First-principles data

We ran r2SCAN on NbCoRhZn in F-43m and found that its absorption of a small sphere in water (400 to 700 nm) is 7.6 μm²/μm³ and its absorption of a small sphere in water (700 to 1350 nm) is 3.3 μm²/μm³.